Computed values

According to HSE, the (010) facet of Ru1 Ta1 Ti4 (C2/m, no. 12) (film 8.9 angstroms in thickness) has a calculated band gap of 0.00 eV.
According to r2SCAN+rVV10, the (010) facet of double perovskite La2NiTiO6 (film 11.1 angstroms in thickness) has an E_surf of 1.50 J m-2.
According to GGA-PBEsol, a substitutional As impurity at the S site (next to 5 Gd) in Gd1 S2 (P2_1/c, no. 14) (1 out of 16) has a total spin moment ms of the cell of 55 μB and a highest spin moment of any atom of 6.918 μB.
At the PET-OMat-S+D3(BJ) (machine-learned potential) level, Cu1 S1 Sr1 Te2 Y1 (Cmcm, no. 63) shows an isotropic shear modulus μ (Hill approximation) of 33.26 GPa, a VRH Young's modulus of 82.51 GPa, a max. Γ phonon freq. (computed cell) of 274.8 cm⁻¹, a VRH Poisson's ratio of 0.240, a longitudinal acoustic velocity (polycrystalline average) of 4.105 km s⁻¹ and a transverse sound velocity vt of the polycrystalline aggregate of 2.400 km s⁻¹.
At the r²SCAN level, As1 Ba2 F2 P1 Ru2 (Imma, no. 74) shows a ΔEf of -2.18 eV/atom.
At the GGA-PBEsol level, S4 Sn1 Y5 (I4/m, no. 87) shows a K0 of 88 GPa.
At the r²SCAN level, Zr3MnAl3Si2 (P-62m) shows an electronic density of states near the Fermi level (within about 0.2 eV) of 0.420 states/eV per atom.
At the r2SCAN+rVV10 level, a substitutional Sn impurity at the Si site (site 1 of 4) in Ge5 Si7 (P-4m2, no. 115) (1 out of 28) shows a substitutional energy of 0.40 eV.
According to LDA+SOC, As1 Cl1 Te1 (P3m1, no. 156) (remark: doubtful: it includes the strain energy of another functional's geometry) has a ΔEf of -0.41 eV/atom.
According to DFT-LDA, a freestanding sheet of Bi3 Se4 (R-3m, no. 166) (1 monolayer) (remark: doubtful) has a work function φ of 4.75 eV.
At the vdW-DF-C09 level, Sn substituting for Zr in ZrTe5 (Cmcm) (1 in 6) (remark: doubtful: it includes the strain energy of another functional's geometry) shows a substitutional energy of 3.92 eV.
According to HSE, the neutral Cu interstitial in ordered Rb0.5K1.5CdSn (Pm, no. 6) (cell size N_atoms = 32) has a calculated occupied-unoccupied gap of 0.000 eV.
At the TM level, the (11-20) facet of O6 Pt1 Sr1 Te1 (P312, no. 149) (film 10.5 angstroms in thickness) shows a conduction band minimum below the vacuum level of 4.93 eV.
At the DFT-LDA level, a substitutional As impurity at the Ge site (site 4 of 6) in ordered Sn0.2Ge0.6Si0.2 (Cm, no. 8) (1 out of 18) shows a calculated occupied-unoccupied gap of 0.000 eV.
At the v2-sregTM level, the (001) facet of Mg2 Pt1 Sr1 (Cmcm, no. 63) (film 12.2 angstroms in thickness) shows a work function φ of 3.39 eV.
At the optPBE-vdW level, the (001) facet of Al1 Ni8 (I4/mmm, no. 139) (film 3.5 angstroms in thickness) (remark: doubtful: it includes the strain energy of another functional's geometry) shows an E_surf of 2.23 J m-2.
According to GGA-PBEsol, the (10-10) facet of Ni3 Zn2 Zr1 (P-3m1, no. 164) (film 3.6 angstroms in thickness) has an E_surf of 1.93 J m-2.
At the MACE-MPA-0 (machine-learned potential) level, As4 Ni1 Pd2 Pt1 Y4 (Pm, no. 6) shows an isotropic shear modulus μ (Hill approximation) of 40.85 GPa, a VRH Young's modulus of 108.1 GPa, a max. Γ phonon freq. (computed cell) of 232.8 cm⁻¹, a formation energy referenced to the Pmc21 phases of Y2NiPdAs2 and Y2PdPtAs2 of 8.361 meV/atom, a VRH Poisson's ratio of 0.324 and a longitudinal acoustic velocity (polycrystalline average) of 4.482 km s⁻¹.
At the SevenNet-l3i5 (machine-learned potential) level, Ag1 Au1 Ga4 Pt2 (Pm, no. 6) shows a K0 of 94 GPa.
At the HISS level, the (0001) facet of N3 Rh1 Sr3 (P6_3/m, no. 176) (film 13.1 angstroms in thickness) shows an E_vac − E_VBM of 3.17 eV.
According to r²SCAN, a substitutional Mo impurity at the Ga site in chalcopyrite CuGaSe2 (1 out of 8) has a unit-cell edge length a of 5.606 angstrom, a c of 11.16 angstrom, an average bond length at the dopant site (4 nearest neighbors) of 2.447 angstrom and a change in cell volume per atom of 0.409 %.
According to rMS-RPBEl, a substitutional Pb impurity at the Ga site (4-fold site) in Ga3 Pt4 Si1 Y2 (C222, no. 21) (1 out of 9) has an electronic density of states near the Fermi level (within about 0.4 eV) of 0.431 states/eV per atom.
At the DFT-LDA level, a neutral As vacancy (9-fold site) in As4 Rh6 Sc1 (P-6m2, no. 187) (33 atoms per supercell, pure elements as reference) (remark: doubtful: it includes the strain energy of another functional's geometry) shows an E_form of 3.00 eV.
At the HSEsol level, the neutral W self-interstitial in Nb1 Se5 Te3 W3 (P3m1, no. 156) (cell size N_atoms = 36) shows an electronic density of states near the Fermi level (within about 0.4 eV) of 0.121 states/eV per atom.
At the HSE level, a (10-10)-cut slab of Br3 Rb1 V1 (approx. thickness 13 Å, K instead of the outermost Rb) (remark: doubtful: this k-mesh is coarse for a metal) shows a conduction band minimum below the vacuum level of 1.55 eV.
According to r²SCAN, the (100) facet of B2 Co2 Mg1 (I4/mmm, no. 139) (film 5.1 angstroms in thickness) has an electronic density of states near the Fermi level (within about 0.2 eV) of 0.427 states/eV per atom.
At the MVS level, the (100) facet of Pd2 Pt8 Rh1 (C2/m, no. 12) (film 20.3 angstroms in thickness) shows a work function φ of 4.84 eV.
According to GGA-PBEsol, neutral Al on the Au site in Al2 Au1 Ba1 Ge1 (I4mm, no. 107) (cell size N_atoms = 25) has an electronic density of states near the Fermi level (within about 0.4 eV) of 0.312 states/eV per atom.
According to GGA-PBEsol, Cu2 Ta3 (I4/mmm, no. 139) has an electronic density of states near the Fermi level (within about 0.4 eV) of 0.555 states/eV per atom, an isotropic shear modulus μ (Hill approximation) of 72.26 GPa, a VRH Young's modulus of 193.2 GPa, a C11 of 256.8 GPa, a C12 of 183.1 GPa and a C13 of 149.2 GPa.
At the HSE03 level, the (100) facet of P1 Sc1 Sr1 (P4/nmm, no. 129) (film 10.4 angstroms in thickness) shows an electronic density of states near the Fermi level (within about 0.2 eV) of 0.641 states/eV per atom.
According to PET-MAD-S 1.6 (machine-learned potential), Cd1 Cs1 F5 K2 (Immm, no. 71) has an isotropic shear modulus μ (Hill approximation) of 15.42 GPa, a VRH Young's modulus of 40.91 GPa, a VRH Poisson's ratio of 0.327, a longitudinal acoustic velocity (polycrystalline average) of 3.880 km s⁻¹, a transverse sound velocity vt of the polycrystalline aggregate of 1.969 km s⁻¹ and a Debye temperature (elastic) of 244.5 K.
According to PET-OMat-S (machine-learned potential), CaMgFe6O10 (Amm2) has a max. Γ phonon freq. (computed cell) of 643.1 cm⁻¹.